Computed values

Q: What does RPBE ΔSCF on r2SCAN+rVV10 geometries give for a Mo atom (bonded to 5 C, and to 4 Ru of the surface) of intact adsorbed Mo(C6H6)2 on pristine Ru(0001) (0.99 nm⁻² coverage) (remark: its lab check passed, but had no case like this; partly dissociated, with a bond stretched by over 18%; its calibration, in a metal, may not carry over; at best metastable, as a reacted form is lower; less sure for a transition metal in a compound)?
A: The core-level Mo 3d5/2 binding energy (from the Fermi level, calibrated to one measured line) is 227.78 eV.

Q: What does ωB97X-D3(BJ) give for the gas-phase oxidative addition Rh(acac) + Si2H6 → Rh(SiH3)2(acac) (acac: acetylacetonate) (remark: a species has a lower, rearranged form; the bond is only partly broken in the product)?
A: The Hirshfeld charge on the Rh in the product is 0.19 e.

Q: What does rev-vdW-DF2//r2SCAN+rVV10 give for hexafluoroacetylacetone (enol) adsorbed on a free sheet of graphene (coverage 0.77 × 10¹⁴ cm⁻², molecular state) (remark: not checked against measurements)?
A: The adsorption energy (negative if bound) is -0.54 eV.

Task: estimate the RPBE result for Rh_ad on Rh/Si-terminated RhSi(101) (MnP type) (topmost atoms moved to the most favorable positions found, as-cut periodicity retained) (remark: the same calculation in r2SCAN missed its lab check on pure metals' adatoms).
Answer: migration barrier (along [010]) 1.25 eV, activation energy of diffusion, formation plus migration (along [010], stoichiometric crystal at 300 °C) 2.23 eV, migration barrier (across [010]) 1.40 eV and activation energy of diffusion, formation plus migration (across [010], stoichiometric crystal at 300 °C) 2.39 eV

Q: What does rev-vdW-DF2 give for an ordered monolayer of the amine C10H6F17N (R-NH2 → RNH2*, R = 1H,1H,2H,2H-perfluorodecyl) on pristine Cu(111) (remark: this kind of calculation missed its lab check)?
A: The packing density with the lowest energy per molecule (out of 2.6, 3.04 and 3.64) is 3.04 molecules/nm².

Task: estimate the optB88-vdW//rev-vdW-DF2 result for the elementary step Ta(NH3)I3* → Ta(NH2)I3* + H* on the N-terminated (10-11) surface of ε-phase TaN (remark: this method puts whole depositions too far uphill).
Answer: reaction energy (each species adsorbed separately) -1.23 eV

Q: What does r2SCAN+rVV10 give for germanium at the tellurium position in 2H-molybdenum ditelluride [P6_3/mmc, hexagonal] (remark: a lower state may be missing)?
A: The unpaired electrons (charge -1) is 1 and the local moment on the Ge atom (charge -1, in its PAW sphere) is 0.23 μB.

Task: estimate the harmonic transition-state theory on RPBE//rev-vdW-DF2 result for the dissociation of adsorbed Al(N(CH3)2)Cl2 into adsorbed Al(N(CH3)2)Cl and Cl on Al/Ni-terminated NiAl(110).
Answer: log10 of the forward rate constant in s⁻¹ (200 °C) 8.8, log10 of the forward rate constant in s⁻¹ (300 °C) 9.6, log10 of the forward rate constant in s⁻¹ (400 °C) 10.1, log10 of the backward rate constant in s⁻¹ (300 °C, per site at unit coverages) 12.3 and log10 of the reaction probability per collision from the gas (300 °C) -1.2

Task: estimate the PBE0-D3(BJ)//ωB97X-D3(BJ) result for the gas-phase dissociative electron attachment e⁻ + S2F2 → SF⁻ + SF (parent molecule: disulfur difluoride) (remark: not checked against measurements).
Answer: thermochemical threshold energy at 0 K 1.27 eV

Q: What does r2SCAN + SOC + Boltzmann transport with a constant mean free path give for orthorhombic RhTiSi [Pnma, orthorhombic] (r2SCAN cell and atomic positions, with c > a > b) (remark: the same calculation in r2SCAN missed its lab check; a component's sign depends on the scattering that is assumed)?
A: The ordinary weak-field Hall coefficient at 295 K (negative if electron-like) (field along a) is -0.745 ×10⁻¹⁰ m³/C, the ordinary weak-field Hall coefficient at 295 K (negative if electron-like) (field along b) is 2.26 ×10⁻¹⁰ m³/C, the ordinary weak-field Hall coefficient at 295 K (negative if electron-like) (field along c) is 0.562 ×10⁻¹⁰ m³/C and the ordinary weak-field Hall coefficient at 295 K (negative if electron-like) (averaged over directions) is 0.692 ×10⁻¹⁰ m³/C.

Task: estimate the ωB97M-V/SMD//B3LYP-D4 result for the reaction of H3O⁺(aq) with the InN model cluster In(OH)2(H2O)-NH2 that hydrolyzes the In–N bond (hydrolysis reaction, 3 additional explicit waters, etchant concentration 1 mol/L) (remark: this method missed its lab check; includes the metal's uptake of water; the metal may hold too few waters).
Answer: Gibbs energy of the reactant complex relative to the separated reactants (25 °C) -40.3 kJ/mol, Gibbs energy of the transition state relative to the separated reactants (In-N breaks, 25 °C) 7.1 kJ/mol and Gibbs energy of the product complex relative to the separated reactants (25 °C) -25.1 kJ/mol

Task: estimate the r2SCAN+rVV10 result for the reaction Ru(EtCp)(NC4H4) → C11H12NRu* + H* (by C-H scission; Ru(EtCp)(NC4H4) = (ethylcyclopentadienyl)(pyrrolyl)ruthenium) on bare W(110) surface (1.13 nm² supercell).
Answer: Bader charge of the reacting W atom at the transition state 0.34 e, Bader charge of the reacting C atom at the transition state -0.39 e and Bader charge of the reacting H atom at the transition state -0.11 e

Task: estimate the ωB97M(2)//PBE0-D3(BJ) result for the gas-phase reaction Al(CH3CH(CH2)CH3)2(hfac) → Al(CH3CH(CH2)CH3)(CH3CHCH2)(hfac) + CH3 (hfac: hexafluoroacetylacetonate) (remark: not checked against measurements).
Answer: reaction enthalpy at 298 K 276.5 kJ/mol

Task: estimate the DFT-LDA result for rutile-type TiO2 with 1 substitutional Be on the Ti sublattice and 1 vacancy on the O sublattice per 16-formula-unit cell (lowest in energy of the configurations sampled, zero-stress P1 structure, undistorted rutile axes a ≤ b, monodomain at 0 K with strain held fixed) (remark: the same calculation in r2SCAN+rVV10 missed its lab check; the rutile cell is partly reconstructed; the rutile cell can't hold a distortion that may lower it; the cell is polar, so this may be a frozen ferroelectric's response; undoped rutile TiO2 comes out much too soft).
Answer: lowest principal static permittivity 65.7, middle principal static permittivity 92.6 and highest principal static permittivity 170

Task: estimate the r²SCAN result for a Zn atom (bonded to 5 O; 3.78 Å from the defect) at an O vacancy holding one H (charge +1; as H on metal; the missing O was bonded to 3 In and 1 Ga; nearest metals Ga at 1.9 Å, In at 2.2 Å, In at 2.4 Å, In at 2.6 Å and Ga at 3.6 Å) in a-InGaZnO4 (remark: such values missed their lab check; a learned potential made the glass; the sign means little, as η is near 1).
Answer: quadrupole coupling C_Q of ⁶⁷Zn -13.2 MHz and field-gradient asymmetry η 0.90

Q: What does ωB97M-V//ωB97X-D3(BJ) give for the gas-phase dissociation Rh(iPr-amd)(CO)⁺ → Rh(iPr-amd) + CO⁺ (iPr-amd: N,N'-diisopropylacetamidinato) (remark: not checked against measurements; a ground state's spin is unsure; spin-contaminated)?
A: The dissociation energy at 0 K is 9.66 eV.